DFT results

CH2OH adsorbed on Ru(10-15) precovered with 1.8 acac per nm², 1.69 nm² cell, acac: acetylacetonate; r2SCAN+rVV10//rev-vdW-DF2 (remark: the same calculation in rev-vdW-DF2 missed its lab check on clean surfaces; the clean surface's cell may differ in width); shift in adsorption energy vs. the clean surface (positive if weaker) -0.14 eV
adsorbed N2 on Mo(110) with preadsorbed Cl at 8.9 atoms/nm², periodic surface cell of 1.12 square nanometres; optB88-vdW//rev-vdW-DF2 (remark: the same calculation in rev-vdW-DF2 missed its lab check on clean surfaces; it binds differently on the clean surface); shift in adsorption energy vs. the clean surface (positive if weaker) 1.34 eV
Co(iPr-amd)2 adsorbed on Co/Si-terminated CoSi(100) precovered with 0.6 iPr-amd per nm², 1.56 nm² cell, iPr-amd: N,N'-diisopropylacetamidinate; RPBE//rev-vdW-DF2 (remark: the same calculation in rev-vdW-DF2 missed its lab check on clean surfaces; an adsorbed state may be short-lived; close to its periodic image, so may depend on the cell's size; may be bound too weakly, as this method favours another spin); shift in adsorption energy vs. the clean surface (positive if weaker) 2.21 eV
dmap adsorbed on Ni/Si-terminated NiSi(111) precovered with 13.0 Si per nm², 1.54 nm² cell, dmap: 1-dimethylamino-2-propoxide; optB88-vdW//rev-vdW-DF2 (remark: the same calculation in rev-vdW-DF2 missed its lab check on clean surfaces; the search may have missed a lower arrangement of the layer; the clean surface's cell may differ in width); shift in adsorption energy vs. the clean surface (positive if weaker) 0.43 eV
Al(CH3)3 on the Rh(211) surface at a hexafluoroacetylacetonate precoverage of 1.7 nm⁻², 1.78 nm² cell, hfac: hexafluoroacetylacetonate; optB88-vdW//rev-vdW-DF2 (remark: the same calculation in rev-vdW-DF2 missed its lab check on clean surfaces; the layer rearranges into a higher form than its reference, and a lower one may exist; an adsorbed state may be short-lived; it may split as it lands; the layer has a lower arrangement that the search missed; the search may have missed a lower arrangement of the layer; the clean surface's cell may differ in width); shift in adsorption energy vs. the clean surface (positive if weaker) 0.12 eV